Calculated properties

FeAl2Ge (space group P42/mnm)
functional: r2SCAN
bulk modulus: 116 GPa

Zr7Ir2B10 (space group Cmmm)
functional: r2SCAN
bulk modulus: 232 GPa